r2SCAN predicts that Cs2Cu2IrO6 (space group R-3m) has a net moment of 0.00 μB per atom.